formula  symmetry  case  theory  result
Cd2BeO3  Cmc21  -  r²SCAN  formation energy -1.75 eV/atom
orthorhombic Na2MgPb  Cmcm, #63  (310)-oriented surface  r²SCAN  work function 3.36 eV